We ran GGA-PBEsol on the (100) facet of triclinic Mo₂RuTe₄ (P1̄, no. 2) (13.8 Å slab) and found that its E_vac − E_VBM is 4.47 eV. When the (11-20) surface of Ba2PtNi (R3m) (6.5 Å film) is calculated with GGA-PBEsol, the DOS within ~0.2 eV of E_F is 0.930 states/eV per atom, the spin polarisation of the electronic states near the Fermi level is -5.10 % and the largest atomic spin magnetic moment is 0.399 μB. We ran LDA on Ir substituting for Pt in TiMnPtAl (F-43m) (1 in 8) (remark: doubtful: the moment doesn't fit the electron count, so bands are partly filled on this k-mesh) and found that its net spin magnetic moment per cell is 0.781 μB and its largest atomic spin magnetic moment is 0.821 μB. When the (100) facet of tetragonal K₃NiO₂ (P4₂/mnm, no. 136) (12.0 Å slab) is calculated with HSE (remark: doubtful), the CBM depth below vacuum is 1.34 eV. We ran GGA-PBEsol on orthorhombic Au₃Cu₄ (Fmmm, no. 69) and found that its DOS within ~0.4 eV of E_F is 0.288 states/eV per atom. When the (112̄0) facet of trigonal cobalt monoaluminide (P3m1, no. 156) (5.3 Å slab) is calculated with HSE03, the largest atomic spin magnetic moment is 2.029 μB. When monoclinic PdAu₃Sn₆ (P2₁/c, no. 14) is calculated with r²SCAN, the wavenumber of the lowest-lying optical phonon at the Brillouin zone centre (negative if imaginary) is 18.60 1/cm. We ran r²SCAN on Vac_{W}× (site 3 of 3) in orthorhombic W₃MoRu₁₂ (Pmm2, no. 25) (32-atom cell, chemical potentials of the pure elements) and found that its formation enthalpy is 3.32 eV. When Nb_{In} in delafossite copper indium oxide (R3̄m, no. 166) (substitution level 1/7) is calculated with rSCAN (remark: doubtful: it includes the strain energy of another functional's geometry), the substitution energy is -0.75 eV. When the (010) facet of orthorhombic BaPtZn₃ (Cmc2₁, no. 36) (6.0 Å slab) is calculated with vdW-DF-C09, the DOS within ~0.2 eV of E_F is 0.627 states/eV per atom. When the (001) surface of CaAs2 (Pnma) (10.4 Å film) is calculated with HSE, the calculated VBM–CBM gap is 0.00 eV. When orthorhombic CaSc₂SiN₄ (Cmcm, no. 63) is calculated with mBEEF, the calculated widest gap in the density of states around E_F is 1.669 eV and the calculated energy gap between occupied and unoccupied states is 1.669 eV. We ran HSE on Vac_{Y}× in scheelite lithium yttrium tetrafluoride (24-atom cell, chemical potentials of the pure elements) (remark: doubtful: the cell, or its vacuum, may be too small for this result) and found that its formation enthalpy is 20.82 eV. We ran r²SCAN on the (112̄0) facet of rhombohedral Y₄CuZn₂Ga (R3̄m, no. 166) (9.9 Å slab) and found that its E_vac − E_F is 3.50 eV. We ran GGA-PBEsol on the (100) facet of tetragonal BaScSn (P4/nmm, no. 129) (12.4 Å slab) and found that its specific surface energy is 0.84 J m-2. When Vac_{Sn}× in trigonal BaAlSnH (P3m1, no. 156) (36-atom cell, chemical potentials of the pure elements) is calculated with MACE-MPA-0 (machine-learned potential), the formation enthalpy is 2.29 eV. When Yb6O6SeS2 (P-31m) is calculated with HSE, the mean atomic volume is 15.5 A^3/atom. When tetragonal KAuC₂ (P4/mmm, no. 123) is calculated with HSE12, the calculated VBM–CBM gap is 3.15 eV. When Atᵢ× in trigonal SrCoO₆At (P312, no. 149) (27 atoms/cell) is calculated with r²SCAN, the max. displacement of host atoms is 0.523 Å. When tetragonal TbAg₂Si₂ (I4/mmm, no. 139) is calculated with mBEEF, the magnetic moment is 1.18 μ_B/atom. When monoclinic Rb₂Te₅ (C2/m, no. 12) is calculated with HSE12, the calculated VBM–CBM gap is 1.23 eV. We ran r²SCAN on the (0001) surface of hcp Co (P63/mmc) (6.0 Å film) and found that its E_vac − E_F is 5.06 eV. Experimentally, it has a work function of 5.2 eV (single crystal, (0001) face, angle-resolved photoemission). When the (112̄0) facet of trigonal BaZrPd₂Sb₂ (P3̄m1, no. 164) (9.1 Å slab) is calculated with HSE (remark: doubtful: it includes the strain energy of another functional's geometry), the specific surface energy is 0.84 J m-2. We ran HSE on a two-dimensional (2D) nanosheet of Ge₂O₃ and found that its unit-cell edge length a is 4.847 Å and its vertical distance between the top and bottom atoms is 4.082 Å. When the (112̄0) facet of trigonal InCdTiCl₆ (P312, no. 149) (13.2 Å slab) is calculated with GGA-PBEsol, the CBM depth below vacuum is 4.63 eV. We ran BEEF-vdW on monoclinic RhPt₂Cu₈ (C2/m, no. 12) and found that its DOS within ~0.4 eV of E_F is 0.521 states/eV per atom. When Vac_{Cs}× in rhombohedral CsLuTe₂ (R3̄m, no. 166) (28 atoms/cell) is calculated with optB88-vdW, the calculated widest gap in the density of states around E_F is 1.490 eV and the calculated energy gap between occupied and unoccupied states is 0.000 eV. When Cu2GaAsSe4 (I-42m) is calculated with HSE, the electron effective mass is 0.49 m_e. When the (100) facet of tetragonal LuZnSn₂ (P4/nmm, no. 129) (6.4 Å slab) is calculated with HSE, the DOS within ~0.2 eV of E_F is 0.456 states/eV per atom. When Sb_{Pt} in a sheet of PtSe₄ (substitution level 1/4) is calculated with HSE, the E_vac − E_F is 5.04 eV. When NbV3As4Te4 (C2) is calculated with PET-OMat-S (machine-learned potential), the VRH shear modulus G is 63.35 GPa, the aggregate Young's modulus Y (VRH) is 151.8 GPa, the highest zone-center phonon frequency of the computed cell is 280.0 1/cm, the energy relative to the composition-weighted average of NbAsTe and VAsTe in their Immm forms is 7.329 meV per atom, the ν_H is 0.198 and the speed of sound (longitudinal, polycrystalline) is 4.757 km s⁻¹. When the (110) facet of tetragonal MgRh₂Al (P4/mmm, no. 123) (8.5 Å slab) is calculated with HSE (remark: doubtful: it includes the strain energy of another functional's geometry), the specific surface energy is 2.04 J m-2.